{"compound": "ζ-niobium pentoxide", "system": "hafnium replacing niobium", "method": "hybrid DFT (HSE06)", "Hf dopant offset from the lattice site at q = +1 [angstrom]": 0.15}